DFT results

- one S atom on a free-standing hexagonal BN monolayer with one N atom and its three nearest neighbours removed and the 6 atoms at the pore edge replaced by O: rev-vdW-DF2 on r2SCAN+rVV10 geometries (remark: r2SCAN+rVV10 missed the one such barrier measured; a lower path may be missing; partly strain, at r2SCAN+rVV10's lattice constant) relative energy ΔE at the permeation TS (vs. free atom) 0.67 eV, energy at the transition state for passing through, with respect to adsorption on the pristine sheet 1.64 eV